| Compound | Case | Functional | Remark | Result |
|---|---|---|---|---|
| reaction Al(iPr-amd)(CH3)2* → Al(iPr-amd)(CH3)* + CH3* on Al-terminated NiAl(100) | iPr-amd: N,N'-diisopropylacetamidinate | RPBE//rev-vdW-DF2 | - | transition-state energy relative to the gas-phase reactant 0.74 eV |
| WSi2(112) surface reaction Si3H8* → SiH3SiH2SiH2* + H* (tetragonal structure, Si-terminated slab, 14.5 at./nm² of preadsorbed Si) | periodic surface cell of 1.24 square nanometres | r2SCAN+rVV10//rev-vdW-DF2 | the same calculation in rev-vdW-DF2 missed its lab check on clean surfaces' barriers; the barrier may be far too high, as the path may not begin at the reactant's lowest pose; the search may have missed a lower arrangement of the layer | transition-state energy relative to the gas-phase reactant -0.15 eV; ΔΔE_TS (covered − clean, each vs. gas phase) 0.11 eV |
| elementary step CH3CH2OH* → CH3CHOH* + H* on Cl-covered Ru(0001) with 5.9 preadsorbed Cl atoms per nm² | periodic surface cell of 1.02 square nanometres | RPBE//rev-vdW-DF2 | any barrier to entering the layer is left out | transition-state energy relative to the gas-phase reactant 1.10 eV |
| reaction MoCp2Cl2* → MoCpCl2* + (Cp)* on Mo(110) precovered with 11.4 H per nm² | periodic surface cell of 1.75 square nanometres | optB88-vdW//rev-vdW-DF2 | the same calculation in rev-vdW-DF2 missed its lab check on clean surfaces' barriers; any barrier to entering the layer is left out; DFT didn't follow the whole path | transition-state energy relative to the gas-phase reactant -1.06 eV |
| reaction Al(CH3)2Cl* → Al(CH3)Cl* + CH3* on Al-terminated γ-TiAl(110) precovered with 17.5 Al per nm² | periodic surface cell of 1.37 square nanometres | r2SCAN+rVV10//rev-vdW-DF2 | the same calculation in rev-vdW-DF2 missed its lab check on clean surfaces' barriers; the barrier may be too high, as the path starts above the reactants' lowest state; the slab's lower magnetic state isn't used | transition-state energy relative to the gas-phase reactant -0.65 eV; ΔΔE_TS (covered − clean, each vs. gas phase) 0.73 eV |
| reaction Ir(C2H4)2(Cp)* → Ir(C2H4)(Cp)* + C2H4* on Ir(211) precovered with 7.7 NH per nm² | periodic surface cell of 1.82 square nanometres | rev-vdW-DF2 | this method missed its lab check on clean surfaces' barriers; the barrier may be too high, as the path starts above the reactants' lowest state; DFT didn't follow the whole path | transition-state energy relative to the gas-phase reactant -0.57 eV |
| reaction Ni(dmap)2* → Ni(CH3N(CH3)CH2C(CH3)O)(dmap)* + H* on Ni/Si-terminated NiSi(111) precovered with 3.9 CH3 per nm² | 1.54 nm² cell, dmap: 1-dimethylamino-2-propoxide | r2SCAN+rVV10//rev-vdW-DF2 | the same calculation in rev-vdW-DF2 missed its lab check on clean surfaces' barriers; the barrier may be far too high, as the path may not begin at the reactant's lowest pose; the layer rearranges into a higher form than its reference, and a lower one may exist | transition-state energy relative to the gas-phase reactant 0.60 eV |
| surface reaction SiH2I2(ad) → SiHI2(ad) + H(ad) on the Si termination of C54-TiSi2(111) in the presence of 5.9 preadsorbed I atoms per nm² | periodic surface cell of 1.36 square nanometres | RPBE//rev-vdW-DF2 | the layer has a lower arrangement that the search missed; the surface itself rearranges; only an estimate, as no saddle converged | transition-state energy relative to the gas-phase reactant 2.37 eV |
| CH3CH2I* → CH3CHI* + H* on Rh(111) precovered with 3.0 CH2CHCH2/nm² | periodic surface cell of 1.01 square nanometres | r2SCAN+rVV10//rev-vdW-DF2 | the same calculation in rev-vdW-DF2 missed its lab check on clean surfaces' barriers; the barrier may be too high, as the path starts above the reactants' lowest state; any barrier to entering the layer is left out; the slab's lower magnetic state isn't used | transition-state energy relative to the gas-phase reactant -0.26 eV |
| SiH3CH3(a) → CH3(a) + SiH3(a) on Si-terminated CoSi2(111) with 6.3 adsorbed CH2CHCH2 per nm² | periodic surface cell of 1.12 square nanometres | r2SCAN+rVV10//rev-vdW-DF2 | the same calculation in rev-vdW-DF2 missed its lab check on clean surfaces' barriers; the barrier may be too high, as the path starts above the reactants' lowest state; a structure isn't fully relaxed; the surface itself rearranges; the layer rearranges into a higher form than its reference, and a lower one may exist; the search may have missed a lower arrangement of the layer; the barrier may be too low, as DFT didn't follow the whole path | transition-state energy relative to the gas-phase reactant 3.11 eV |
| surface IrCl(CO)3 splitting into IrCl(CO)2 and CO, all adsorbed, on Al/Ir-terminated IrAl(110) precovered with 3.9 C2H5 per nm² | periodic surface cell of 1.02 square nanometres | RPBE//rev-vdW-DF2 | any barrier to entering the layer is left out | transition-state energy relative to the gas-phase reactant 0.12 eV |
| Al(CH3)2Cl(ad) → Al(CH3)2(ad) + Cl(ad) on Al/Co-terminated CoAl(110) precovered with PF3 at 3.3 × 10¹⁴ cm⁻² | periodic surface cell of 0.91 square nanometres | r2SCAN+rVV10//rev-vdW-DF2 | the same calculation in rev-vdW-DF2 missed its lab check on clean surfaces' barriers; the energy of spin polarization is rev-vdW-DF2's; the saddle is mainly another motion than the bond's breaking; the slab's lower magnetic state isn't used | transition-state energy relative to the gas-phase reactant -1.38 eV |